First-principles data

With RPBE, we obtain for NiSi in Pnma (MnP-type phase, cell edges b < a < c, uniaxial strain ⊥ (010), laterally clamped) (remark: not well converged with the k-mesh, so an early peak may not be real; past the first instability in r2SCAN) a true stress at 33% elongation of 30.8 GPa, a true stress at 33.8% elongation of 30.8 GPa, a true stress at 34.5% elongation of 30.7 GPa, a true stress at 35.2% elongation of 30.6 GPa, a true stress at 35.6% elongation of 30.5 GPa and a true stress at 36% elongation of 30.5 GPa.